We ran r2SCAN+D3(BJ) on alpha-strontium metasilicate (+3.6% biaxial strain in the (001) plane) and found that its calculated band gap is 5.1 eV. We ran BEEF-vdW on YCu3Al2 (P6/mmm) and found that its calculated band gap is 0.0 eV. When CaZrRhAl (F-43m, No. 216) is calculated with PBEsol+DMFT, the calculated band gap is 1.0 eV. We ran HISS on calcium metagermanate perovskite (Pnma, No. 62) (-0.75% biaxial strain in the (100) plane) and found that its calculated band gap is 5.0 eV. We ran HSE06 on La2Ir (P-3m1, No. 164) and found that its calculated band gap is 0.0 eV. We ran HSE06 on SrMg2O3 (Immm, No. 71) and found that its calculated band gap is 5.0 eV. When ScPtPdIn (F-43m) is calculated with BEEF-vdW, the calculated band gap is 0.0 eV. We ran r2SCANh on GaB2P3 (P3m1) (-0.8% biaxial strain in the (0001) plane) and found that its calculated band gap is 0.7 eV. When Co2Sn3 (P-3m1, No. 164) (on the lattice of Co2In3) is calculated with HSE06, the calculated band gap is 0.0 eV. We ran OFR2 on MoIr4Al5 (P4/mmm, No. 123) and found that its calculated band gap is 0.0 eV. When Au6Ag (P4/mmm) is calculated with HISS+SOC, the calculated band gap is 0.0 eV. When K2CuI (Cmcm) is calculated with HSE06, the calculated band gap is 0.0 eV. When In2GaBAs4 (Pmm2, No. 25) is calculated with HSEsol, the calculated band gap is 0.6 eV. We ran evGW0@PBEsol on CaMg3Se4 (Cm) (at 1 GPa) and found that its calculated band gap is 3.2 eV. When CuAg2Ni3O6 (C2/m) is calculated with HSE06, the calculated band gap is 0.0 eV. We ran HISS on CaMgK2I6 (Pm) (on the lattice of CaMgTl2I6) and found that its calculated band gap is 4.4 eV.